Calculated properties

compound	space group	system	functional	remark	result
HfNbSi<sub>8</sub>W<sub>4</sub>Zr<sub>2</sub>	Pm	-	r²SCAN	-	DOS within ~0.4 eV of E$_F$ 0.457 states/eV per atom; energy relative to the composition-weighted average of HfW$_2$ZrSi$_4$ and NbW$_2$ZrSi$_4$ in their Pm forms 0.946 meV atom⁻¹
chalcopyrite ZnSnP2	I-42d	(110) surface, 4.0 Å film	SevenNet-0 (machine-learned potential)	-	γ$_{surf}$ 0.45 J m-2
ZrN	#139	-3% biaxial strain in the (001) plane	GGA-PBE	-	DOS within ~0.4 eV of E$_F$ 0.314 states/eV per atom
HfZrSeS$_3$O$_2$	-	isolated sheet	HSEsol	doubtful	ionization energy 5.89 eV
InAl2P2As	P3m1	-	LDA	-	G$_{VRH}$ 39.95 GPa; VRH Young's modulus 102.4 GPa; C11 138.9 GPa; C12 51.55 GPa
Ga$_4$Al$_2$As$_5$P	#1	-	MACE-MPA-0 (machine-learned potential)	-	V/N 23.2 Å³/atom
Pb$_3$S$_2$Se	#139	(110) surface, slab thickness = 6.0 Å	GGA-PBEsol	-	mean NN distance 2.698 Å; geometric slab thickness excluding atomic radii 2.803 Å; shortest nearest-neighbor distance 2.653 Å
Tl$_2$AlInSe$_4$	#121	-	PET-OMAD-S (machine-learned potential)	doubtful: the cell and its end members may not have kept one structure	energy relative to the composition-weighted average of TlInSe$_2$ and TlAlSe$_2$ in their I4/mcm forms 3.223 meV atom⁻¹
Na$_2$PtC$_2$	#164	(11$\bar{2}$0) surface, slab thickness = 4.5 Å	GGA-PBE	-	electron affinity (EA) 2.14 eV
B3C6PN2	P1	S substituting for N (site 2 of 2), 1 in 8	rev-vdW-DF2	-	calculated maximum gap around the Fermi energy 1.676 eV; calculated HOMO-LUMO gap 0.000 eV
TiPtSi2	Pmn21	-	GGA-PBE	-	lattice parameter a 3.567 Å; lattice parameter b 5.518 Å; c 6.308 Å; density 7.999 g cm⁻³; mean NN distance 2.528 Å; shortest nearest-neighbor distance 2.511 Å
Ga$_2$AlInAs$_3$Sb	#25	-	GGA-PBEsol	-	DOS within ~0.4 eV of E$_F$ 0.033 states/eV per atom; energy relative to the composition-weighted average of Ga$_2$Al$_2$As$_3$Sb and Ga$_2$In$_2$As$_3$Sb in their Pmm2 forms -1.502 meV atom⁻¹